According to HSE06, monoclinic ordered Ge0.5Si0.5O2 (space group C2, No. 5) has a computed minimum direct band gap of 6.23 eV, a mass density of 2.49 g cm⁻³ and an E_hull (compound itself excluded from the hull) of 43 meV/atom. At the r2SCAN level, tetragonal Al2EuH8 (space group I-4, No. 82) shows a computed Eg of 0.85 eV. According to r2SCAN, rhombohedral CeBaO3 (space group R-3, No. 148) has a shear modulus G of 31 GPa and a modulus of elasticity in tension of 84 GPa. At the r²SCAN+rVV10 level, tetragonal FeCdI4 (space group I-4, No. 82) shows a mass density of 4.83 g cm⁻³, an E_hull (compound itself excluded from the hull) of 50 meV/atom and a cohesive energy of the solid of 2.49 eV/atom. According to r²SCANh, rhombohedral VMnF6 (space group R-3, No. 148) has a computed Eg of 1.69 eV. According to PBE, hexagonal Mo3V2C5 (space group P6_3/mmc, No. 194) has a net magnetization of 0.00 μB per atom. At the r²SCAN+U level, tetragonal Mn2SiO4 (space group I-42m, No. 121) shows a computed minimum direct band gap of 2.82 eV. According to r2SCAN, cubic Co6LiSbN2 (space group Fm-3m, No. 225) has an average volume per atom of 10.9 Å³/atom. At the r2SCAN level, Na2CS3 (space group C2/c) shows an average volume per atom of 25.6 Å³/atom. According to r²SCAN+U, trigonal Mn4NCl5 (space group P31m, No. 157) has a computed Eg of 2.68 eV. According to HSEsol, CsCd4P3 (space group P4/mmm) has a computed Eg of 1.10 eV. According to r2SCAN, rhombohedral NbPa3S4 (space group R-3m, No. 166) has an average volume per atom of 19.7 Å³/atom.